formula; system; method; remark; ¹⁷O quadrupole coupling constant (C_Q) [MHz]
a-InGaZnO4 cooled at a rate of 3 × 10¹² K/s; O atom (bonded to 2 Ga and 1 Zn at 1.82 to 1.93 Å), quenched, defect-free, sample ID 2; HSE06 on r²SCAN geometries; "such values missed their lab check; a learned potential made the glass"; 5.15
amorphous oxide with a metal composition of In:Ga:Zn = 3:1:1; "O atom (bonded to 1 In, 1 Ga and 1 Zn; 2.85 Å from the defect) at an O vacancy holding two H (charge +2; as one H on metal and a hydroxyl; the missing O was bonded to 1 In and 3 Zn; nearest metals In at 2.0 Å, Zn at 2.1 Å, Zn at 2.3 Å, Zn at 2.8 Å and Zn at 3.1 Å)"; HSE06 on r²SCAN geometries; "such values missed their lab check; a learned potential made the glass"; 4.35
amorphous oxide with a metal composition of In:Ga:Zn = 1:3:2; "O atom (bonded to 1 In, 1 Ga and 2 Zn; 3.68 Å from the defect) at an O vacancy holding two H (charge +2; as one H on metal and a hydroxyl; the missing O was bonded to 2 Ga and 1 Zn; nearest metals Ga at 1.7 Å, Zn at 1.9 Å, Ga at 2.5 Å, Ga at 3.1 Å and In at 3.5 Å)"; HSE06 on r²SCAN geometries; "such values missed their lab check; a learned potential made the glass"; -2.18
amorphous In-Ga-Zn oxide (In:Ga:Zn = 1:1:4); "O atom (bonded to 2 In and 2 Zn; 3.75 Å from the defect) at interstitial H (charge -1; as a hydroxyl; nearest metals Zn at 2.5 Å, In at 2.5 Å, Zn at 2.6 Å, Zn at 2.6 Å and In at 2.7 Å)"; HSE06 on r²SCAN geometries; "such values missed their lab check; a learned potential made the glass; it may ionize in a larger cell; metals trap two of the electrons, and in HSE06 such forms are almost never as stable as charge +1; includes a lasting rearrangement of the glass"; 3.20